A sheet of InGaSSe (+0.75% biaxial strain in its plane) was studied in r²SCAN, where its m_h* (harmonic average over directions) equals 0.609 m_0, its E_strain equals 0.650 meV per atom and its mean in-plane 2D stress (positive = tensile) equals 0.332 N/m.

anti-K2NiF4-type Ca4As2O was studied in HSE, where its calculated direct gap E_g,dir equals 2.255 eV.

FeCo2PdN (#123) was studied in PET-OMat-S (machine-learned potential), where its incompressibility equals 198 GPa.

BaMgCu (#129) (+2% (001) biaxial strain) was studied in GGA-PBEsol, where its mean density of states in a window of roughly ±0.2 eV centred on E_F equals 0.803 states/eV per atom and its average in-plane stress (tensile positive) equals 0.291 GPa.

ScHfNO2 (#24) (+2% (001) biaxial strain) was studied in sX-LDA, where its calculated direct gap E_g,dir equals 3.381 eV.

In2Ga4AlSb7 (R3m) (+4.5% biaxial strain in the (11-20) plane, other dimensions held) was studied in r²SCAN, where its ⟨d_NN⟩ equals 2.764 Å, its shortest In nearest-neighbour distance equals 2.834 Å and its first-shell In bond distance (max.) equals 2.949 Å.

BaSr3O3 (Imm2) was studied in BEEF-vdW (remark: doubtful), where its electron band mass equals 0.32 m_0.

Cd2Zn3Se3Te2 (#160) (at p = 1 GPa) was studied in r²SCAN+D3(BJ), where its calculated direct gap E_g,dir equals 0.400 eV.

Ru2CoNiSi4 (#65) was studied in r²SCAN, where its formation enthalpy equals -0.4 eV per atom.

AuCuIn2O2Se2 (#115) was studied in HSE, where its mean density of states in a window of roughly ±0.2 eV centred on E_F equals 0.104 states/eV per atom.

Mn4FeCoAl6 (Amm2) was studied in v2-sregTM, where its net spin moment equals 0.7 μB per atom.

Within HSE, NaTbO2 (#74) is found to have a net spin moment of 1.5 μB per atom.

V2Ta2Mo3 (#12) (at the lattice parameters of V2W2Mo3) was studied in GGA-PBEsol, where its mean density of states in a window of roughly ±0.2 eV centred on E_F equals 0.762 states/eV per atom.

AgFeS2 (#194) was studied in GGA-PBEsol, where its formation enthalpy equals -0.3 eV per atom.

Nb3In (#223) (-2% (001) biaxial strain) was studied in GGA-PBEsol, where its calculated band-gap energy equals 0.0 eV. When unstrained Nb3In (Pm-3n) is measured, the band gap is 0 eV (a metal, no gap).

YScGaN3 (#44) (at p = 5 GPa) was studied in LAK, where its calculated direct gap E_g,dir equals 2.230 eV.

rhombohedral perovskite BiAlO3 was studied in HSE, where its calculated direct gap E_g,dir equals 4.073 eV.

Within SCAN, fcc Ir (Fm-3m) (+4.5% shear strain between [110] and [001]) is found to have a calculated band-gap energy of 0.0 eV. Experiment gives unstrained Ir (fcc, Fm-3m) a band gap of 0 eV (a metal, no gap).

Within GGA-PBEsol, NaSr2Fe2N3 (C2/c) (-4.5% uniaxial strain along [100], other dimensions held) is found to have a net spin moment of 0.0 μB per atom.

Rb5AgO2Se (P4/mmm) (on the lattice of Rb5AgO2Te) was studied in evGW@r²SCAN, where its calculated direct gap E_g,dir equals 3.370 eV.

Within AM05, CaLaGaSn (#38) is found to have a mean density of states in a window of roughly ±0.2 eV centred on E_F of 0.557 states/eV per atom and an avg. Fermi velocity v_F of 3.020 10⁵ m/s.

Within r²SCAN, NaLaTi2O6 (P4/mmm) is found to have a formation enthalpy of -3.4 eV per atom.

Zn2LaBiO6 (#148) (sheared by +1.8% between the [11-20] and [1-100] axes) was studied in GW (G₀W₀@r²SCAN), where its calculated band-gap energy equals 3.7 eV.

Within GGA-PBEsol, BaGa6 (#63) is found to have a formation enthalpy of -0.3 eV per atom.